Crystal  Symmetry  System  Theory  Computed band gap [eV]
trigonal LiAgB<sub>2</sub>Si<sub>2</sub>  P-3m1, trigonal  at 6 GPa  BLYP  0.00